| Crystal | Space group | Theory | Result |
|---|---|---|---|
| monoclinic In2CuLiTeSe3 | Cm | r²SCAN | highest zone-centre vibration of the computed cell 350.0 cm⁻¹; energy of mixing from LiCuIn2Te4 and LiCuIn2Se4 in the I-42m structure 8.305 meV/atom |
| monoclinic SnZr3O8 | Cm | rigid-ion Morse (force field) | highest zone-centre vibration of the computed cell 1003 cm⁻¹; energy of mixing from SnO2 and ZrO2 in the C2/m structure 1.412 meV/atom |
| monoclinic SiSn | C2/c | HSEsol | highest zone-centre vibration of the computed cell 492.3 cm⁻¹ |
| cubic Be4S3O | P-43m | AM05 | highest zone-centre vibration of the computed cell 699.9 cm⁻¹; energy of mixing from BeS and BeO in the F-43m structure 174.2 meV/atom |